Computed values

Calculations on the ionizing collision of an electron with a free CaI2 molecule producing CaI + I⁺ + 2e with r2SCAN-D4//ωB97X-D3(BJ) (remark: not checked against measurements) yield a 0 K thermochemical threshold energy of 14.11 eV.

Calculations on a vacancy on O's site in ZnInGaO4 (R3m) (ordered model, (1 Ga + 3 In)-coordinated O site, charge +2) with PBEsol (partly with r2SCAN force constants) + T-matrix (remark: not checked against measurements; the defect's scattering is probably a little low; a weak resonance can come from the cell's size; the real, disordered material conducts heat much less well; a lower structure may have been missed; this charge state may not be the stable one) yield a resonance frequency for phonon scattering of 2.2 THz.

Calculations on the reaction Si-CH3 + HF → Si-F + CH4 of one molecule with one Si-CH3 bond in p-OSG (SiCOH) with 2 CH3 per 3 Si (cell composition Si27C18O45H54) (at one 1.84 Å bond picked for a low transition state, with the attacked Si bonded to O at 1.62, O at 1.62, O at 1.63 and C at 1.84 Å, and the leaving C to H at 1.09, H at 1.09, H at 1.10 and Si at 1.84 Å at angles of 110°, 111° and 111° to the bond, with the molecule beside it, before it reacts) with r2SCAN+rVV10 (remark: the glass is a bond-switching model) yield a Bader atomic charge Q of the attacked silicon centre of 3.15 e, a leaving C Bader charge of -0.78 e, a Bader charge on the F atom of the molecule of -0.80 e and a net atomic charge of the transferred H from Bader analysis of 0.76 e.

Calculations on the ligand transfer F* + Al(CH3)3 → CH3* + AlF(CH3)2, which hands CH3 to a top La atom (originally bonded to 9 F) on LaF3(0001) (1.33 nm² slab cell) with RPBE//r2SCAN+rVV10 (remark: r2SCAN+rVV10 missed its lab check on barriers; a higher saddle may lie on the way; a lower path may exist) yield an intrinsic barrier from the adsorbed state of 1.50 eV, a transition-state energy relative to the separated reactants of 1.31 eV and a reverse barrier height referenced to the adsorbed products of 0.46 eV.

Calculations on the reaction YH3(g) + e⁻ → YH2⁺(g) + H(g) + 2e⁻ with PBE0-D3(BJ)//ωB97X-D3(BJ) (remark: not checked against measurements) yield a 0 K thermochemical threshold energy of 9.11 eV.

With PBE0-D3(BJ)//ωB97X-D3(BJ), we obtain for gaseous AcOEt (name: ethyl acetate) (remark: not checked against measurements; the ion is at best metastable) an adiabatic electron affinity for forming the anion as weakly bound fragments of -0.29 eV.

Calculations on a substitutional nickel impurity at the carbon site in 4H-silicon carbide (4H polytype, Ni displaced from the quasi-cubic C site into a vacancy-interstitial-like configuration, q = +2) with r2SCAN meta-GGA yield a Ni–Si distance (4th nearest Si among the neighbors of Ni and of its original site) of 3.31 Å and a Ni–Si stretching force constant for the 4th nearest Si among the neighbors of Ni and of its initial site of -1.8 eV/Å².

With ωB97M-V/SMD//B3LYP-D4 with 12 explicit outer waters, we obtain for aqueous [Fe(C2O4)2(H2O)2]⁻ (octahedral, sextet, ligand bound by 4 carboxyl O; ligand, in any protonation state: oxalate) a net IAO charge on the outer-sphere waters of -0.03 e.

With r2SCAN ΔSCF, we obtain for a substitutional phosphorus impurity at the aluminum site in wurtzite aluminum nitride (charge -2, atom: N with 1 P at 1.85 Å and 3 Al at 1.85 to 1.90 Å, 1.8 Å from the defect) (remark: such values missed their lab check) a N 1s core-level shift (CLS) referenced to the ideal bulk crystal of -0.72 eV, an initial-state N 1s binding-energy shift with respect to the pristine crystal of -0.39 eV and a final-state contribution to the N 1s core-level shift relative to the perfect crystal of -0.33 eV.

With RPBE on rescaled r2SCAN geometries, we obtain for an unsupported 0.43-nm-thick nanosheet with (100) faces, made of nickel monoaluminide (Pm-3m) (3-atomic-layer slab, Al termination on both surfaces, 300 K, current ∥ [010]) (remark: not checked against measurements) a ballistic-limit G/W of 7.99 G₀/nm, a ballistic conductance per unit cross-sectional area of 1.42 ×10¹⁵ S/m², a Sharvin conductance per unit area relative to the bulk value of 1.47 and a σ/σ_bulk in the constant relaxation time approximation with τ = τ_bulk of 1.41.

Calculations on one Hf atom filling a monovacancy 4.1 Å beneath the Cu(111) surface with BEEF-vdW on rescaled rev-vdW-DF2 geometries (remark: the same calculation in rev-vdW-DF2 missed its lab check on pure metals) yield a formation energy of substitutional Hf on the Cu site (referenced to the elemental solids) of 0.31 eV.

Calculations on Si3H8 adsorbed on dehydrated amorphous SiO2 with 1.4 free OH groups per nm² and strained, exposed Si atoms (in-plane cell area 1.45 nm²) with HSE06-D3(BJ)//r2SCAN+rVV10 (remark: not checked against measurements; one patch of a glass that a learned potential made; the slab has a lower form) yield an energy change on adsorption of the intact molecule (negative if bound) of -0.75 eV.

Calculations on Zn on Ga's site in beta-Ga2O3 (C2/m) (charge 0, spin 1/2, on the Ga site with 4 O at a mean 1.84 Å, about Cs symmetry, nucleus: Ga with 4 O at 1.83 to 1.87 Å, 4.43 Å from the atom with the most spin, mean of 2 alike) with HSE06 hybrid DFT (remark: the isotropic part lacks core polarization) yield an isotropic hyperfine parameter a(⁶⁹Ga) of -3.19 MHz and a dipolar hyperfine coupling T(⁶⁹Ga) (A∥ = A_iso + 2T) of 0.76 MHz.

Calculations on the gas-phase addition MoO2F2 + HCHO → Mo(HCOO)(OH)F2 with transition-state theory with Eckart tunneling on r2SCAN-D4//ωB97X-D3(BJ) (remark: not checked against measurements; needs a change of spin, so may be far slower; may be far slower at low pressure) yield a log₁₀ k∞ at 100 °C (singlet PES, k∞ in cm³ molec⁻¹ s⁻¹) of -36.2, a log₁₀ k∞ at 200 °C (singlet PES, k∞ in cm³ molec⁻¹ s⁻¹) of -32.1, a log₁₀ k∞ at 300 °C (singlet PES, k∞ in cm³ molec⁻¹ s⁻¹) of -29.3 and a log₁₀ k∞ at 400 °C (singlet PES, k∞ in cm³ molec⁻¹ s⁻¹) of -27.2.

With r2SCAN+rVV10, we obtain for a free-standing (001) film of 6 cation layers cut from tetragonal (P42/nmc) HfO2 (indexed on a 3.6 × 3.6 × 5.2 Å cell, with 1 × (O replaced by NH) on each face per 25 Å² cell) (remark: not checked against measurements; it may have no barrier to the lower form; only metastable) a surface relaxation of the metal-layer spacing d_1,2 compared with the bulk crystal (first layer outermost, mean of both surfaces) of 0.5 %, a surface relaxation of the metal-layer spacing d_2,3 compared with the bulk crystal (first layer outermost, mean of both surfaces) of 0.7 % and a surface relaxation of the metal-layer spacing d_3,4 compared with the bulk crystal (first layer outermost, mean of both surfaces) of 0.5 %.

With DLPNO-CCSD(T)/CBS//B3LYP-D4 plus ωB97M-V/SMD solvation with no outer waters and a literature proton hydration energy, we obtain for the aqueous-phase conversion of [Y(HO2)2(H2O)5]⁺ to [Y(HO2)2(OH)(H2O)3] with release of H2O and H⁺ (ligand, in any protonation state: peroxide) (remark: the same calculation in ωB97M-V/SMD missed its lab check; the method's mean absolute error on like measurements is 4.4 log units) a pK_a at 25 °C of 10.9.

With HISS, we obtain for an O vacancy near the interface of amorphous Al2O3 on amorphous InGaZn4O7 (2.2 Å into the amorphous InGaZn4O7 from interface 1, at a site bonded to 4 Zn) (remark: one site in one model; a metastable level in HSE06; the glass itself may hold the carrier; a lower structure may be missing; the same calculation in HSE06 missed its lab check) a +2/+1 CTL referenced to the VBM of amorphous InGaZn4O7 of 2.85 eV.

With r2SCAN+rVV10, we obtain for the reaction Si-O + HF → Si-F + H-O of one molecule with one Si-O bond in Si30C10O55H30 model of organosilicate glass (SiCOH) with a methyl-to-silicon ratio of 1:3 (in the product state after cleavage of one typical Si–O bond (length 1.6 Å, Si–O–Si angle 164°, Si center bound to 4 O, departing O to 2 Si)) (remark: the glass is a bond-switching model) an interatomic distance from the attacked Si center to the leaving-group O of 3.27 Å, an interatomic distance from the attacked Si center to the F of the reacting molecule of 1.58 Å, a d(F_molecule–H_transferred) of 2.89 Å and an internuclear distance r from the migrating H to the leaving-group O of 0.97 Å.

With PBE0-D3(BJ)//ωB97X-D3(BJ), we obtain for the gas-phase dissociative ionization e⁻ + BH2(OEt) → BH(OEt) + H⁺ + 2 e⁻ (remark: not checked against measurements) a 0 K thermochemical threshold energy of 17.88 eV.

Calculations on a vacuum-separated ZrO2 (010) slab containing 4 cation planes and constructed from the non-centrosymmetric orthorhombic structure (space group Pca2_1) (polar axis along c, clean surfaces) with HSE06 on r2SCAN+rVV10 geometries (remark: not checked against measurements; the k-mesh can miss a band edge) yield an average ionization potential of the two surfaces of 8.11 eV, an Eea averaged over the two sides of 2.95 eV and a computed band-gap energy (counting any surface states) of 5.16 eV.

With ωB97M-V//ωB97X-D3(BJ), we obtain for the process e⁻ + BCl(OH2) → B(OH2)⁻ + Cl (DEA, gas phase, product anion as loosely associated fragments) (remark: not checked against measurements) a 0 K thermochemical threshold energy of -0.55 eV.

With HSE06 hybrid DFT, we obtain for Sn on Zn's site next to a vacancy of Zn in wurtzite ZnO (P63mc) (charge +2, spin 1, about Cs symmetry, nucleus: O with 4 Zn at 1.95 to 1.99 Å, 3.0 Å from the atom with the most spin, mean of 2 alike) a smallest-magnitude principal value of the ¹⁷O hyperfine tensor of 0.84 MHz, an intermediate-magnitude principal value of the ¹⁷O hyperfine tensor of 0.88 MHz, a ¹⁷O A-tensor eigenvalue of largest magnitude of -8.95 MHz and a core-polarisation term of the isotropic ¹⁷O HFCC of 2.73 MHz.

With HSE06 hybrid DFT, we obtain for an oxygen self-interstitial in rutile stannic oxide (charge +1, spin 1/2, about C1 symmetry, nucleus: Sn with 6 O at 1.96 to 2.11 Å, 2.11 Å from the atom with the most spin) (remark: the isotropic part lacks core polarization) a ¹¹⁹Sn isotropic hyperfine parameter of 34.0 MHz and an axial component b of the tin-119 hyperfine tensor (A∥ = A_iso + 2b) of -2.70 MHz.

Calculations on substitutional Se solute on the As site at a coherent (111) twin boundary in gallium(III) arsenide (F-43m) (twinned by rotation, not reflection, net charge +1) with r2SCAN (VASP) (remark: not checked against measurements; uncertain by about 0.005 eV from the potential step across the fault) yield a dopant segregation energy at the site closest to the fault plane, taken from the side of the polar fault with the lower dopant energy, negative values meaning segregation is favored of -0.025 eV.

Calculations on an O atom (bonded to 1 Ga and 3 Zn; 3.18 Å from the defect) at an O vacancy holding one H (charge +1; as H on metal; the missing O was bonded to 1 In, 1 Ga and 2 Zn; nearest metals Ga at 1.9 Å, Zn at 2.0 Å, In at 2.5 Å, Zn at 2.6 Å and Zn at 3.3 Å) in non-crystalline In–Ga–Zn oxide with [In]:[Ga]:[Zn] = 1:1:4 with HSE06 on r2SCAN geometries (remark: such values missed their lab check; a learned potential made the glass) yield a ¹⁷O C_Q of -2.64 MHz.

With PBEsol on r2SCAN geometries, we obtain for the titanium vacancy at a coherent twin boundary lying on a (111) cation plane in titanium mononitride (Fm-3m) (remark: not checked against measurements; the reference site may not be converged) an E_seg at the site nearest the fault plane, negative for binding of 0.577 eV and an E_seg at the most stable site near the fault, negative for binding of 0.193 eV.

With transition-state theory on ωB97M-V//r2SCAN+rVV10, we obtain for the ligand transfer F* + HCOOH → HCOO* + HF, which hands HCOO to a top Al atom (originally bonded to 5 F) on 5-coordinate surface site on α-AlF3(01-12) (1.92 nm² slab cell) (remark: r2SCAN+rVV10 missed its lab check on barriers; a lower path may exist) a log10 k (k in s⁻¹) at 150 °C, starting from the adsorbed state of -7.5, a log10 k (k in s⁻¹) at 250 °C, starting from the adsorbed state of -3.7 and a log10 k (k in s⁻¹) at 350 °C, starting from the adsorbed state of -1.1.

With r2SCAN-D4//ωB97X-D3(BJ), we obtain for the gas-phase dissociation Cu(OEt) → Cu + OEt (remark: not checked against measurements; a structure keeps a stray imaginary mode) a bond dissociation energy (BDE) at 0 K of 2.48 eV.

Calculations on the reaction N-H* + SiMe3(NEt2) → N-SiMe3* + HNEt2 (SiMe3(NEt2) = (diethylamino)trimethylsilane) on a-Si3N4 with 4.3 NH2/nm² and 4.3 NH/nm² (1.16 nm² surface unit cell, gas-phase pressure of 10 Pa) with transition-state theory on ωB97M-V//r2SCAN+rVV10 (remark: r2SCAN+rVV10 missed its lab check on sticking probabilities; its edge-sharing tetrahedra may be unusually reactive; one patch of a glass that a learned potential made; the slab has a lower form) yield a log10 of the site-normalized net reaction rate in s⁻¹ at 150 °C, with competing channels neglected of -12.0, a log10 of the site-normalized net reaction rate in s⁻¹ at 250 °C, with competing channels neglected of -10.4, a log10 of the site-normalized net reaction rate in s⁻¹ at 350 °C, with competing channels neglected of -9.2 and a log10 of the site-normalized net reaction rate in s⁻¹ at 450 °C, with competing channels neglected of -8.4.

Calculations on the reaction of HF(aq) with the low-k SiOCH model cluster Si(OH)F2-CH3 that cleaves the Si–C bond (3 additional explicit waters, etchant concentration 1 mol/L, associative mechanism, alternative to the lowest-energy path located) with LC-ωPBE-D3(BJ)/SMD//B3LYP-D4 (remark: this method missed its lab check) yield an activation free energy at 25 °C (largest rise from the reactants or any earlier minimum) of 147.8 kJ/mol.

Calculations on LaMgRh (Pnma) (r2SCAN-optimized geometry with lattice parameters b < a < c) with r2SCAN meta-GGA yield an average Fermi velocity of 3.52 ×10⁵ m/s.

With rev-vdW-DF2//r2SCAN+rVV10, we obtain for the reaction TaCl5 → TaCl5* (between the inhibitors) at a full inhibitor layer of (dimethylamino)trimethylsilane (bound by SiMe3(NMe2) → SiC5H14N* + ½ H2; 2.0 per nm²) on clean tungsten (110) surface (in-plane cell area 1.48 nm²) (remark: not checked against measurements; the inhibitors move aside, over an unknown barrier) a reaction energy to the adsorbed products, relative to the separated reactants of -2.93 eV.